At the HSE06 level, Cs2CaRuH6 (P-3m1) shows a calculated minimum direct band gap of 2.54 eV and a calculated fundamental gap including spin–orbit effects of 2.38 eV.

At the HSE06 level, UFeSe3 (Cmcm) shows a calculated minimum direct band gap of 1.34 eV.

According to r²SCAN+U, NiLi4SeO6 (C2) has a calculated minimum direct band gap of 2.75 eV.

According to HSE06, CsNa3P4O12·4H2O (Imm2) has a calculated minimum direct band gap of 7.19 eV and a calculated fundamental gap including spin–orbit effects of 7.04 eV.

According to HSE06, Mo3Zn2K2O12 (P21/c) has a calculated minimum direct band gap of 5.08 eV and a calculated fundamental gap including spin–orbit effects of 5.06 eV.

At the r²SCAN+rVV10 level, C8H12N6O3 (P-1) shows a calculated minimum direct band gap of 3.53 eV.

According to HSE06, PaMn2Tl3Se6 (C2/m) has a calculated minimum direct band gap of 1.86 eV and a calculated fundamental gap including spin–orbit effects of 1.56 eV.

According to r²SCAN+U, CrMgO3 (Pnma) has a calculated minimum direct band gap of 0.39 eV.

According to HSE06, KBBr3 (P21/c) has a calculated minimum direct band gap of 5.70 eV and a calculated fundamental gap including spin–orbit effects of 5.51 eV.

At the HSE06 level, AgNpI6 (C2/m) shows a calculated minimum direct band gap of 0.78 eV.

According to HSE06, C8H36N4O16P4 (P-1) has a calculated minimum direct band gap of 7.28 eV and a calculated fundamental gap including spin–orbit effects of 7.28 eV.

At the HSE06 level, PtAuS2O8 (C2/m) shows a calculated minimum direct band gap of 1.91 eV.

According to HSE06, CdTe (Pnma) has a calculated minimum direct band gap of 1.20 eV, a calculated fundamental gap including spin–orbit effects of 0.97 eV and a calculated min. direct gap (incl. SOC) of 0.97 eV. In experiments on CdTe (F-43m), the band gap is 1.45 eV (bulk). In experiments on CdTe (phase not stated), the band gap is 1.5 eV (unstressed).

According to HSE06, Ga2Os (Fddd) has a calculated minimum direct band gap of 1.58 eV, a calculated fundamental gap including spin–orbit effects of 1.21 eV and a calculated min. direct gap (incl. SOC) of 1.35 eV.

At the HSE06 level, Na2CoPO4F (Pbcn) shows a calculated minimum direct band gap of 4.88 eV.

According to HSE06, C24H24Cl6Cu2N4O8 (P-1) has a calculated minimum direct band gap of 3.82 eV.

At the HSE06 level, C10H10Br2CdN2S2 (Fdd2) shows a calculated minimum direct band gap of 3.60 eV and a calculated fundamental gap including spin–orbit effects of 3.55 eV.

According to HSE06, CuTl2Cl3F (Cmmm) has a calculated minimum direct band gap of 2.70 eV and a calculated fundamental gap including spin–orbit effects of 2.50 eV.

At the HSE06 level, Ca3TeSe2 (P-3m1) shows a calculated minimum direct band gap of 3.20 eV, a calculated fundamental gap including spin–orbit effects of 2.02 eV and a calculated min. direct gap (incl. SOC) of 3.13 eV.

At the HSE06 level, InSe (Pnnm) shows a calculated minimum direct band gap of 1.86 eV and a calculated fundamental gap including spin–orbit effects of 1.17 eV. Experiment gives InSe (hexagonal layered) a smallest direct gap of 1.4 eV. Experiment gives InSe (ε and β) a band gap of 1.25 eV (298 K, direct, approximate).

At the HSE06 level, cuprite-type Ag2O shows a calculated minimum direct band gap of 1.14 eV, a calculated fundamental gap including spin–orbit effects of 0.99 eV and a calculated min. direct gap (incl. SOC) of 0.99 eV. Measurements on it find a band gap of 1.4 eV and a band gap of 1.46 eV (p-type).

According to HSE06, SrLaAsO (Pmc21) has a calculated minimum direct band gap of 0.87 eV and a calculated fundamental gap including spin–orbit effects of 0.86 eV.

At the HSE06 level, Sn2GaCeCl8 (P-1) shows a calculated minimum direct band gap of 4.10 eV.

According to HSE06, tetragonal TaNaO3 (P4/mbm) has a calculated minimum direct band gap of 4.20 eV, a calculated fundamental gap including spin–orbit effects of 3.66 eV and a calculated min. direct gap (incl. SOC) of 4.18 eV. Experiment gives TaNaO3 (orthorhombic perovskite, Pnma) a band gap of 4.0 eV. Experiment gives TaNaO3 (orthorhombic, Pnma) a band gap of 4.1 eV (direct).